| Crystal | Case | Method | Remark | Result |
|---|---|---|---|---|
| HCl-dosed-and-adsorbed Si(100)(2×1)-H (one H atop each dimer atom, 1.7 HCl taken up per nm²) | surface unit cell of 1.18 nm² | r2SCAN+rVV10 | a rebuilt layer, which a real surface needn't reach | mean Bader charge (added H bonded to 1 Si) -0.67 e; mean H-Si bond length (added H bonded to 1 Si) 1.492 Å |
| Al(111) surface carrying 1.2 adsorbed chlorine atoms per nm², with no termination before adsorption | surface unit cell of 0.83 nm² | r2SCAN+rVV10 | - | mean Bader charge (added Cl bonded to 1 Al) -0.84 e; mean Cl-Al bond length (added Cl bonded to 1 Al) 2.183 Å |
| hydroxylated monoclinic ZrO2(-111) with 4.5 μ-OH per nm², after adsorbing 6.0 HF/nm² | surface unit cell of 1.33 nm² | r2SCAN+rVV10 | a rebuilt layer, which a real surface needn't reach | mean Bader charge (added H bonded to 1 O) 0.64 e; mean H-O bond length (added H bonded to 1 O) 0.981 Å |
| HBr-treated amorphous HfO2 (bare before treatment, 10.0 HBr/nm² adsorbed) | surface unit cell of 1.20 nm² | r2SCAN+rVV10 | a rebuilt layer, which a real surface needn't reach; one patch of a glass that a learned potential made | mean Bader charge (added H bonded to 1 O) 0.63 e; mean H-O bond length (added H bonded to 1 O) 0.995 Å |